Calculated properties

Crystal & System & Theory & Remark & Activation energy for B permeation per atom, with respect to α-rhombohedral B [eV] & Activation energy for diffusion [eV] \\
\hline
excess boron atom in a-Ti$_{35}$Si$_{22}$N$_{43}$ & one model cell, saddle point controlling the easiest unbounded migration path, neighbouring N (1.44 Å) and Ti (2.14, 2.23, 2.30 Å), no ZPE & PBEsol on rescaled r2SCAN geometries & not checked against measurements; an unconverged hop may be higher; for H in metallic glasses such barriers are mostly above the measured ones; a learned potential made the glass & 1.23 & 1.41 \\